Computed values

formula	space group	system	functional	remark	result
OH-terminated α-cristobalite SiO2(101) with 4.9 single Si-OH groups per nm²	-	band of the twist of SiH2 bonded to two O (one mode per cell) at the reacting site after the step O-SiH3* + H2O → O-SiH2(OH)* + H2 (earlier: SiH3(NiPr2) binds at O-H and loses NiPr2 as HNiPr2), 1.6 nm² surface cell	r²SCAN+rVV10	such values missed their lab check in r2SCAN+rVV10; the product may have lower forms	harmonic vibrational frequency 780 1/cm; harmonic vibrational frequency upon H-to-D isotopic substitution 571 1/cm
H/Si(001)-(2×1) (fully covered apart from the reacting sites)	-	band of the wag of H bonded to B and Si (mixed with the motion of the slab's own bonds; twist of BH2 bonded to two Si; one mode per cell) at the reacting site after the step B2H6(g) → BH3* + BH3(g) (at the two atoms of one dimer (bare Si and bare Si)), 2.4 nm² surface cell	rev-vdW-DF2	the product may have lower forms; less sure, as it couples to atoms that were held	harmonic vibrational frequency 454 1/cm
aminated monoclinic HfO2(001), with 3.8 bridging NH2 and 3.8 bridging OH per nm²	-	band of the antisymmetric Hf-O stretch of OH bonded to two Hf (mixed with the skeletal bend at Hf bonded to N and six O; 4 modes per cell), 1.1 nm² surface cell	r²SCAN+rVV10	such values missed their lab check in r2SCAN+rVV10; less sure, as it couples to atoms that were held	harmonic freq. (intensity-weighted avg.) 523 1/cm; harmonic vibrational frequency upon H-to-D isotopic substitution 525 1/cm
alpha-Al2O3	R-3c	Cl dopant on an O site paired with a H interstitial defect, charge 0, C1 symmetry, local vibrational mode: the highest of 3, an asymmetric Al-H-Al stretch	DFT (r2SCAN)	rough, as the stretch pulls hard on its neighbours	harmonic frequency 2540 1/cm; harmonic vibrational frequency (80-site supercell, single k-point) 2506 1/cm; harmonic wavenumber with deuterium substituted for the hydrogen atom of the defect 1812 1/cm
(0001) surface of β-Si3N4 bearing 6.0 NH2 and 6.0 NH per square nanometer	-	band of the antisymmetric C-H stretch of CH3 bonded to N (the 2nd highest in wavenumber of 3 such; one mode per cell) at the reacting site after the step N-H* + HfCp(NMe2)3 → N-Hf(C5H5)(NMe2)2* + HNMe2, 1.5 nm² surface cell	DFT (PBEsol)	such values missed their lab check in r2SCAN+rVV10; the product may have lower forms	harmonic vibrational frequency 2988 1/cm
gaseous HfOF2	-	name: difluorooxohafnium	ωB97X-D3(BJ)	-	harmonic frequency 1 of 6 (lowest to highest) 84 1/cm; harmonic frequency 2 of 6 (lowest to highest) 172 1/cm; harmonic frequency 3 of 6 (lowest to highest) 233 1/cm; harmonic frequency 4 of 6 (lowest to highest) 615 1/cm; harmonic frequency 5 of 6 (lowest to highest) 615 1/cm; harmonic frequency 6 of 6 (lowest to highest) 955 1/cm